First-principles data

Pt3Y2GeSi4 [P-4m2, No. 115] | r2SCAN | nearest-neighbour Pt–Si distance 2.35 Å | nearest-neighbour Ge–Si distance 2.50 Å | nearest-neighbour Y–Si distance 3.20 Å
Cs3Pb2(CO3)3I [C2/m] | r2SCAN | ΔE_hull 0.0 meV atom⁻¹ | cohesive energy E_c 4.87 eV/atom | mass density 4.67 g/cm3 | ΔE_f with SOC -1.655 eV/atom